First-principles data

MgHg5Se4Te2 (P3m1), +2% biaxial strain in the (0001) plane, other dimensions held by LC-ωPBE => computed energy band gap 4.14 eV
tetragonal Al3GaGd (I4mm) by r²SCAN (remark: without LO-TO splitting) => highest phonon wavenumber at q = 0 (without LO–TO splitting) 374 cm⁻¹
tetragonal Cu2ScLuO2Te2 (P4mm) by GGA-PBEsol (remark: doubtful: two programs disagree under PBEsol) => mean high-frequency relative permittivity 11.66
triclinic CaBaSeS (P1) by LDA => computed energy band gap 1.57 eV
cubic Sn2Sc6O (Fm-3m) by PET-OMAD-S (machine-learned potential) => isotropic shear modulus μ (Hill approximation) 42.94 GPa, Young's modulus (Voigt–Reuss–Hill average) 109.7 GPa, single-crystal elastic constant C11 123.1 GPa, single-crystal elastic constant C12 61.67 GPa, single-crystal elastic constant C44 53.75 GPa, VRH Poisson's ratio 0.277
orthorhombic MoNb2Ta (Immm) by r²SCAN+SOC => volume per atom 17.3 Å³/atom
GeBi4Te7 (P-3m1) by B3PW91 => computed minimum direct band gap 1.354 eV [expt.: band gap 0.21 eV (electrical resistivity)]
gamma'-MoC (P63/mmc), pressure: 8 GPa by PET-OMat-S (machine-learned potential) (remark: without LO-TO splitting) => highest phonon wavenumber at q = 0 (without LO–TO splitting) 733 cm⁻¹
LaCu2In3 (P6/mmm) by HSE => compression modulus 73 GPa
monoclinic InGe2 (C2/m) by r²SCAN => softest optical mode frequency at q = 0 (negative if unstable) 17.83 cm⁻¹
InGaPSb (Pmm2), +3% biaxial strain in the (100) plane by r²SCAN (remark: without LO-TO splitting) => highest phonon wavenumber at q = 0 (without LO–TO splitting) 291 cm⁻¹
orthorhombic Sn2CuAu2Ni (Immm), pressure: 8 GPa by HSE => volume per atom 16.6 Å³/atom